First-principles data

compound	space group	case	theory	remark	result
Hf3ZrGe4Sb4	I4mm	at 4 GPa	PBEsol	-	DOS near E$_{F}$ (about ±0.4 eV) 0.325 states/eV per atom
VPd$_{2}$Al	Fm$\bar{3}$m	-	r2SCAN+SOC	not the ground state	DOS near E$_{F}$ (about ±0.2 eV) 0.761 states/eV per atom; maximum local spin moment 2.019 μ_B; maximum absolute m$_{orb}$ over all atomic sites 0.006 μ_B